DFT results

At the r²SCAN level, a neutral Li interstitial in Ga3AlP2Sb2 in Amm2 (32-atom cell) shows a largest shift of a host atom of 0.132 Å.